DFT results

Task: estimate the r2SCAN ΔSCF on r2SCAN+rVV10 geometries result for a surface Ru atom (bonded to 9 Ru, and to 2 C of the adsorbate; 0.1 Å above the adsorbate-free surface's top heavy atom) beside intact adsorbed RuCpEt(CO)2 on uncovered (0001) face of ruthenium (adsorption density 0.99 nm⁻²) (remark: its lab check passed, but had no case like this; at best metastable, as a reacted form is lower).
Answer: EB(Ru 3d5/2) (EF = 0, calibrated to one experimental line) 279.64 eV, Ru 3d5/2 CLS relative to the substrate component -0.35 eV, Ru 3d5/2 core-level shift excluding final-state screening, relative to the same line of the substrate -0.28 eV and relaxation contribution to the Ru 3d5/2 chemical shift with respect to the substrate peak -0.07 eV